r²SCAN predicts that CaSiTeO6 (#149) (remark: without LO-TO splitting) has an ω_max(Γ) of 755 cm^-1. optPBE-vdW gives NaSc2BiO6 (R3) a computed E_g of 1.5 eV. DFT-LDA gives SrMgBeN2 (strontium magnesium beryllium nitride) (#107) a formation energy per atom of -0.9 eV atom⁻¹. TM gives NbWMoMn intermetallic (#44) an electronic density of states near the Fermi level (within about 0.4 eV) of 0.504 states/eV per atom. r²SCAN gives Co2NiAl (P4/mmm) (at 6 GPa) (remark: without LO-TO splitting) an ω_max(Γ) of 374 cm^-1. HISS gives In2Ga2P3As (Fmm2) a V/N of 23 Å³ per atom. HISS predicts that PrOF (P4/nmm) has a maximum spin magnetic moment on a single atom of 1.892 μB. DFT-LDA gives MoN2F4 (#2) (-1.6% uniaxial strain along [100]) a magnetic moment per atom of 0.3 μ_B/atom. r2SCAN+rVV10 predicts that ReNCl4 (#79) (at 2 GPa) has a relative volume change of -8.435 %. GGA-PBEsol predicts that CsIrTe2 (cesium iridium telluride) (#166) (remark: doubtful) has a static ε_r of 16. r2SCAN+rVV10 gives MoW3 intermetallic (#123) a V/N of 16 Å³ per atom. r²SCAN gives CdZn2Te3 (cadmium zinc telluride) (#157) a reciprocal of the direction-averaged inverse hole effective mass of 0.267 m_0.